First-principles data

Task: estimate the GGA-PBEsol result for Cd₆Ni in #148.
Answer: elastic stiffness coefficient c33 99.01 GPa, elastic stiffness coefficient c44 9.89 GPa, Hill-averaged Poisson ratio 0.439, longitudinal acoustic velocity (polycrystalline average) 3.146 km s⁻¹, transverse wave speed c_T in a polycrystalline solid 1.040 km s⁻¹ and elastic-constant Debye temperature T_D 133.2 K

Q: What does GGA-PBEsol give for Cd₂La₃YO₈ in #38 (remark: doubtful)?
A: The reciprocal of the direction-averaged inverse hole effective mass is 0.755 m_e.

Q: What does AM05 give for Al₄NP₂Sb in #1?
A: The average DOS within approximately ±0.4 eV of the Fermi level is 0.137 states/eV per atom.

Task: estimate the LDA result for SbOI (antimonyl iodide) in #129.
Answer: optical absorption threshold at 10 per micron 2.233 eV, reflectivity at 589 nm 36.13 %, refractive index at a wavelength of 589 nm 4.002, 589 nm extinction coefficient 0.211, refractive index at a wavelength of 193 nm 1.069 and 193 nm extinction coefficient 1.567

Q: What does optB88-vdW give for AuIn5 in Cmmm?
A: The average DOS within approximately ±0.2 eV of the Fermi level is 0.476 states/eV per atom.

Q: What does EAM (force field) give for Co2PtNi in P4/mmm (-0.8% biaxial strain in the (001) plane)?
A: The ΔE vs. the undeformed cell is 0.729 meV per atom and the average in-plane stress (tensile positive) is -1.277 GPa.

Q: What does GGA-PBEsol give for CuGeO₃ (copper germanate) in #14 (biaxial ε_∥ = -1.5%, (001) plane)?
A: The average DOS within approximately ±0.4 eV of the Fermi level is 0.435 states/eV per atom, the ΔE vs. the undeformed cell is 3.807 meV per atom and the average in-plane stress (tensile positive) is -3.660 GPa.

Task: estimate the HSE result for ordered Mg₂Si₀.₅Ge₀.₅O₄ in #216 (biaxial ε_∥ = -1.5%, (001) plane).
Answer: volumetric mass density 4.070 g/cc, average nearest-neighbour interatomic distance 1.798 Å, shortest center-to-vertex distance in the Si coordination polyhedron 1.665 Å, distance from silicon to the furthest atom in its first coordination sphere 1.665 Å and out-of-plane strain ε_⊥ for the (001) orientation 1.138 %

Task: estimate the r²SCAN result for MgLuAg₂ in #123.
Answer: elastic stiffness coefficient c13 61.65 GPa, elastic stiffness coefficient c33 104.7 GPa, elastic stiffness coefficient c44 40.05 GPa, Hill-averaged Poisson ratio 0.314, longitudinal acoustic velocity (polycrystalline average) 3.640 km s⁻¹ and transverse wave speed c_T in a polycrystalline solid 1.894 km s⁻¹

Task: estimate the HSE06+D3(BJ) result for C₇H₅Br₂NO₂ in #2 (uniaxial strain ∥ [001]: -1%) (remark: doubtful).
Answer: electron band mass 5.05 m_e

Q: What does r²SCAN-L give for C6H6IP in P21/m?
A: The calculated VBM–CBM gap is 2.81 eV.

Q: What does r²SCAN give for pyrite-type GeN2 in Pa-3 (-0.5% biaxial strain in the (001) plane)?
A: The electron band mass is 0.52 m_e.

Q: What does evGW@r²SCAN give for okayamalite (Ca₂B₂SiO₇) (uniaxial strain ∥ [100]: +2%)?
A: The calculated direct band gap is 9.380 eV.

Task: estimate the r²SCAN-L result for NaLi2MoO4 in P-421m.
Answer: net magnetic moment μ 0.10 Bohr magnetons per atom

Q: What does rev-vdW-DF2 give for TaMoS₂Te₂ in #156?
A: The calculated VBM–CBM gap is 0.00 eV.

Task: estimate the AM05 result for LaRuCrSi₂ in #119.
Answer: calculated VBM–CBM gap 0.00 eV